Computed values

TiRhCoCd (space group F-43m) by SevenNet-0 (machine-learned potential) => E_form -0.31 eV per atom
BiPd9Fe2 (space group No. 139), pressure: 5 GPa by PBEsol (remark: not the ground state) => net spin moment 0.73 μ_B/atom
Mg6W (space group No. 225) by PBEsol => electronic density of states near the Fermi level (within about 0.2 eV) 1.075 states/eV per atom, Voigt–Reuss–Hill shear modulus 27.25 GPa, VRH Young's modulus 70.37 GPa, single-crystal elastic constant C11 78.11 GPa, single-crystal elastic constant C12 45.12 GPa, single-crystal elastic constant C44 38.16 GPa
BAl3As2P2 (space group No. 6) by GFN1-xTB (tight binding) => Voigt–Reuss–Hill shear modulus 36.94 GPa, VRH Young's modulus 96.11 GPa, ν_VRH 0.301, empirically predicted hardness HV 5.578 GPa, speed of sound (longitudinal, polycrystalline) 6.247 km/s, isotropic aggregate VS 3.333 km/s
KAg2PCl6 (space group R3), +3% biaxial strain in the (0001) plane by r2SCAN50 => computed band-gap energy 6.84 eV
carbon disulfide (space group No. 205) by r2SCAN+D3(BJ) => unit cell dimension a 6.805 Å, density 1.605 g cm⁻³, average nearest-neighbour interatomic distance 1.547 Å, shortest interatomic distance involving C 1.547 Å [experiment: CS2 (Cmce): density = 1.554 g/cm³]
C11b Cr2Al (space group I4/mmm) by PBEsol => electronic density of states near the Fermi level (within about 0.2 eV) 0.855 states/eV per atom, average Fermi velocity 2.736 10⁵ m/s
Sn4AgNi2 (space group No. 166) by PET-OMat-S (machine-learned potential) => softest optical mode frequency at q = 0 (negative if unstable) 60.09 cm⁻¹